Task: estimate the Boltzmann equation in r2SCAN+rVV10 result for the mercury zinc selenide Hg2ZnSe3 [Cc, No. 9].
Answer: r2SCAN+vdW average phonon linewidth-to-frequency ratio at room temperature 8.4 %

Q: What does Boltzmann equation in r2SCAN+rVV10 give for Ge3Te4 [R-3m, No. 166] (temperature: 300)?
A: The r2SCAN+vdW average phonon linewidth-to-frequency ratio at room temperature is 2.9 % and the fractional contribution of intermode tunnelling to κph at room temperature from the phonon Boltzmann equation in r2SCAN is 10.15 %.

Q: What does Boltzmann equation in r2SCAN+rVV10 give for Cu2AgAsTe4 [I-42m, No. 121]?
A: The r2SCAN+vdW average phonon linewidth-to-frequency ratio at room temperature is 2.4 %.